Simulation summary

HSE06 on r2SCAN+rVV10 geometries predicts that layered hexagonal (held flat) GaN with Mg on 4.17% of the cation sites and Hf on 4.17% of the cation sites (stress-free, one quasi-random Ga44Mg2Hf2N48 cell) (remark: not checked against measurements) has a highest filled level relative to the wurtzite phase's (aligned at the anions) of 0.57 eV and a lowest empty level relative to the wurtzite phase's (aligned at the anions) of -0.01 eV.
r2SCAN ΔSCF on r2SCAN+rVV10 geometries predicts that a C atom (in CO2; bonded to 2 O, and to C of the surface) of reacted CO2 (turned into C2H3O2 (with CH3 from the slab, on Si)) on SiO2 (amorphous, Si-CH3 coverage 4.1 nm⁻²) (coverage 0.69 per nm²) (remark: its lab check passed, but had no case like this; one small patch, and a learned potential made the glass; other products may be lower) has a core-level C 1s binding energy (from the vacuum level of the adsorbate-free surface, calibrated to one measured line) of 294.01 eV.
r2SCAN meta-GGA gives the coherent twin boundary through the anions on (111) in lead(II) selenide in #225 (repeated every 28 Å) (remark: not checked against measurements) a calculated band gap narrowing of 0.072 eV, a valence band edge relative to the perfect crystal's of 0.030 eV and a conduction band edge relative to the perfect crystal's of -0.042 eV.
HSE06 on r2SCAN geometries gives an O atom (bonded to 3 In; 2.27 Å from the defect) at an O vacancy holding two H (charge +2; as one H on metal and a hydroxyl; the missing O was bonded to 4 In; nearest metals In at 2.0 Å, In at 2.3 Å, In at 2.4 Å, In at 2.7 Å and In at 3.6 Å) in amorphous In-Ga-Zn oxide (In:Ga:Zn = 2:1:1) (remark: such values missed their lab check; a learned potential made the glass) a quadrupole coupling C_Q of ¹⁷O of 5.12 MHz.
binary-encounter-Bethe (BEB) theory on Hartree-Fock orbitals with an ωB97M-V threshold predicts that gaseous SiF4(PMe3) (name: tetrafluoro(trimethylphosphine)silicon) (remark: not checked against measurements) has a total electron-impact ionization cross section at 10 eV of 0.00501 Å², a total electron-impact ionization cross section at 12 eV of 0.258 Å², a total electron-impact ionization cross section at 15 eV of 0.769 Å², a total electron-impact ionization cross section at 20 eV of 3.18 Å², a total electron-impact ionization cross section at 30 eV of 8.63 Å² and a total electron-impact ionization cross section at 50 eV of 14.1 Å².
PBEsol ΔSCF on r2SCAN+rVV10 geometries gives a surface Si atom (bonded to 4 Ni and Si, and to O of the adsorbate; 0.1 Å above the adsorbate-free surface's top heavy atom; one of 2 alike) beside reacted acetic acid (split into C2H3O (on Ni and Si) and OH (on Si)) on pristine NiSi(010) in the Pnma setting with b as the smallest lattice parameter (coverage 0.89 per nm²) (remark: its lab check passed, but had no case like this; the thin slab distorts; the surface is metastable, as it has a lower form; other products may be lower) a core-level Si 2p3/2 binding energy (from the Fermi level, calibrated to one measured line) of 99.89 eV and a core-level Si 2p3/2 binding-energy shift (relative to the substrate's own line) of 0.12 eV.
PBEsol + dilute-defect thermodynamics predicts that Os2Al3 in #139 (0.2 at.% excess Al) (remark: the same calculation in r2SCAN missed its lab check on diffusion in compounds; uses lower magnetic states in which it wasn't relaxed) has an effective activation energy at 300 °C of diffusion by the Al vacancy, formation plus migration (along c) of 5.05 eV.
transition-state theory on HSE06-D3(BJ)//r2SCAN+rVV10 (no better than guessing on published processes) predicts that the initial uptake of SiH3Cl with no inhibitor on dimerized Ge(100) (2×1) with one Ge-H bond on every dimer atom vs. a-SiO2 with [OH] = 4.1 nm⁻² (precursor at 10 Pa) (remark: r2SCAN+rVV10 missed its lab check on sticking probabilities; first steps on ideal surfaces, not a film's selectivity; one patch of a glass that a learned potential made; the slab has a lower form; this approach missed its lab check on selectivity) has a log10 of the uptake rate on H-terminated Ge over that on SiO2 (400 °C) of -4.6, a log10 of the uptake rate on H-terminated Ge over that on SiO2 (500 °C) of -3.8 and a log10 of the uptake rate on H-terminated Ge over that on SiO2 (600 °C) of -3.1.
rev-vdW-DF2 predicts that O* + HI* → OH* + I* on IrSi(011) (Si termination, cell axes b < a < c) (remark: not checked against measurements) has a reaction energy (each species adsorbed separately) of -2.43 eV.
HSE06 (partly with r2SCAN force constants) + T-matrix and Boltzmann transport gives substitutional Hf on the Si site (HfSi) in β-trisilicon tetranitride (neutral, 1e20 defects/cm³, averaged over directions) (remark: the same calculation in r2SCAN missed its lab check; this method makes the pure crystal's conductivity far too high) a lattice thermal conductivity at 300 K (with only the defect's mass change) of 69.1 W/(m K) and a lattice thermal conductivity at 300 K (with only the defect's force-constant change) of 96.9 W/(m K).
RPBE//rev-vdW-DF2 gives an adlayer of RuCp on Ru/Si-terminated CsCl-type RuSi(110) (1.7 nm² cell) (remark: not checked against measurements; a forced packing, past saturation) a mean formation energy per adsorbate (4.7 per nm², against Ru(s), CH4(g) and H2(g)) of 7.80 eV.
r2SCAN meta-GGA gives an ordered alloy with Al on 1 of 4 Ga sites in GaN in P63mc (wurtzite structure, neutral Ga3AlN4 cell of symmetry P3m1, Al fills whole (0001) planes, in tension along [0001], other stresses relaxed) (remark: not checked against measurements; earlier instabilities weren't tested) an ideal tensile strength (first peak of the true stress) of 36.4 GPa, an engineering tensile strain at the peak stress of 14 % and a change in the ideal tensile strength from the pure host's of 5.2 %.
ωB97X-D3(BJ) gives the gas-phase metathesis of Co(CH2CHCH2)(CO)3 with SiH3N(CH3)2 to form Co(N(CH3)2)(CO)3 and SiH3CH2CHCH2 a Co-C distance (reacting bond in the first reactant) of 1.99 Å, a Co-C Mayer bond order (reacting bond in the first reactant) of 1.93, a Hirshfeld charge on the Co in the first reactant of -0.02 e, a Si-N distance (reacting bond in the second reactant) of 1.72 Å, a Si-N Mayer bond order (reacting bond in the second reactant) of 1.11 and a Hirshfeld charge on the Si in the second reactant of 0.34 e.
harmonic transition-state theory on rev-vdW-DF2 predicts that the reaction Ru(Me-amd)2(CO)2* → Ru(Me-amd)(CO)2* + Me-amd* on Ru(10-11) (Me-amd: N,N'-dimethylacetamidinate) (remark: this method missed its lab check on barriers; a lower path, on which other bonds change too, may exist) has a log10 of the forward rate constant in s⁻¹ (200 °C) of 11.0, a log10 of the forward rate constant in s⁻¹ (300 °C) of 11.4, a log10 of the forward rate constant in s⁻¹ (400 °C) of 11.7, a log10 of the backward rate constant in s⁻¹ (300 °C, per site at unit coverages) of 0.1 and a log10 of the reaction probability per collision from the gas (300 °C) of 0.0.
r2SCAN+rVV10 gives the reaction Hf(hfac)2* + 2 F* → Hf vacancy + HfF2(hfac)2(g) at a top Hf atom (originally bonded to 6 F) on non-crystalline HfF4 (1.39 nm² cell) (remark: not checked against measurements; a state may be metastable; one site of one small amorphous model) a desorption energy of the etch product of 3.44 eV.
r2SCAN meta-GGA gives a pair made of an O self-interstitial and an O self-interstitial (O_i–O_i) in C-type yttrium(III) oxide (charge 0, atom: O with 1 O at 1.47 Å and 3 Y at 2.22 to 2.42 Å, part of the defect) a Bader charge of O (ground state) of -0.71 e and a change in the Bader charge of O (from the perfect crystal) of 0.76 e.